{"formula": "YPdPb", "sg": "P6̄2m", "xc": "DFT (r2SCAN)", "E_f [eV per atom]": -0.8}
{"formula": "Nb₆AuSb", "sg": "Pm3̄", "case": "(210) face", "xc": "DFT (r2SCAN)", "workfunction [eV]": 4.1}
{"formula": "BiGeTe₃", "sg": "P3̄1m", "xc": "hybrid DFT (HSE06)", "theoretical band gap [eV]": 0.5}
{"formula": "Ni₂Ge₃O₈", "sg": "C2/m", "case": "neutral vacancy on the oxygen sublattice (V_O), O-rich", "xc": "DFT (r2SCAN)", "defect formation enthalpy ΔHf [eV]": 4.7}
{"formula": "MgHf₂N₃", "sg": "Pnma", "case": "(010) face", "xc": "DFT (r2SCAN)", "workfunction [eV]": 2.2}
{"formula": "Sc₆N₅", "sg": "C2/m", "case": "lithium in an interstitial position (Liᵢ)", "xc": "DFT (r2SCAN)", "single-atom lithium binding energy in the host [eV]": -2.89, "insertion voltage for a single Li atom [V]": -2.89, "relaxation volume Ω_rel of an interstitial lithium atom [Å³]": 8.5, "net cell magnetic moment change ΔM for one added Li atom [Bohr magnetons]": 0.00}
{"formula": "Mg₈Cd₇GeSe₈S₈", "sg": "Cm", "xc": "HSEsol", "E_f [eV per atom]": -1.1}
{"formula": "TaV3C", "sg": "Pnma", "case": "(203) surface", "xc": "DFT (r2SCAN)", "γ_surf [J m-2]": 3.0}